formula & system & functional & remark & result \\
\hline
loss of H⁺ from [SrF(H$_2$O)$_7$]⁺ to give [SrF(OH)(H$_2$O)$_6$] in water & - & r2SCAN-D4/SMD//B3LYP-D4 with no outer waters and a literature proton hydration energy & the same calculation in ωB97M-V/SMD missed its lab check; the method's mean absolute error on like measurements is 4.0 log units & negative base-10 logarithm of the acid dissociation constant at 25 °C 16.5 \\
loss of H⁺ from [Au(NH$_3$)(H$_2$O)]⁺ to give [Au(NH$_3$)(OH)] in water & - & ωB97M-V/SMD//B3LYP-D4 with no outer waters and a literature proton hydration energy & this method missed its lab check; the method's mean absolute error on like measurements is 4.1 log units & negative base-10 logarithm of the acid dissociation constant at 25 °C 3.5; standard free energy of reaction (ΔG°_r, 25 °C) 19.8 kJ/mol \\
acid dissociation [NbO(C$_2$H$_4$NO$_2$)(OH)$_2$(H$_2$O)] ⇌ [NbO(C$_2$H$_4$NO$_2$)(OH)$_3$]⁻ + H⁺ in water & ligand, in any protonation state: glycinate & ωB97M-V/SMD//B3LYP-D4 with 12 explicit outer waters & this method missed its lab check; the method's mean absolute error on like measurements is 1.6 log units & negative base-10 logarithm of the acid dissociation constant at 25 °C 4.2; standard free energy of reaction (ΔG°_r, 25 °C) 24.2 kJ/mol \\
aqueous equilibrium C2H10N2²⁺ ⇌ C2H9N2⁺ + H⁺ & ligand, in any protonation state: ethylenediamine & ωB97M-V/C-PCM//B3LYP-D4 with no outer waters and a literature proton hydration energy & the same calculation in ωB97M-V/SMD missed its lab check & negative base-10 logarithm of the acid dissociation constant at 25 °C 0.1 \\